DFT results

C12H18BaN8O10 (space group C2, No. 5), p-type carriers
functional: r2SCAN+SOC
highest power factor over relaxation time (300 K): 14 ×10¹⁰ W/(m K² s)
highest power factor over relaxation time (600 K): 17 ×10¹⁰ W/(m K² s)
highest power factor over relaxation time (900 K): 19 ×10¹⁰ W/(m K² s)

SrCaZnSbAs (space group Cmc21)
functional: r2SCAN+rVV10 and r2SCAN
elastic constant (C44): 27.2 GPa
elastic constant (C55): 32.3 GPa
elastic constant (C66): 41.7 GPa